1. amorphous InGaZnO4 with 6.9 OH per nm², surface O atom (bonded to H and Zn, and to Al of the adsorbate; donating an H bond to O; 1.3 Å below the adsorbate-free surface's top heavy atom) beside reacted AlMe3 (split into C2H6Al (on O) and CH3 (on Ga)), coverage 0.86 per nm²: r²SCAN on r²SCAN+rVV10 geometries (remark: one small patch, and a learned potential made the glass; the surface is metastable, as it has a lower form; other products may be lower) Bader charge of O (ground state) -1.44 e, Bader charge of O (with the core hole, counting its charge) -0.94 e
2. a-SiO2 with an OH site density of 4.1 sites/nm², reaction O-H* + Si(OH)(OtBu)3 → O-Si(OtBu)3* + H2O (Si(OH)(OtBu)3 = tris(tert-butoxy)(hydroxy)silane), 1.45 nm² cell, gas at 10 Pa: transition-state theory on r²SCAN+rVV10 (remark: this method missed its lab check on sticking probabilities; one patch of a glass that a learned potential made; the slab has a lower form; with estimated vibrations) log10 of the prefactor of the reaction from the adsorbed state in s⁻¹ (250 °C) 12.6, log10 of the rate constant of the reaction from the adsorbed state in s⁻¹ (250 °C) -2.5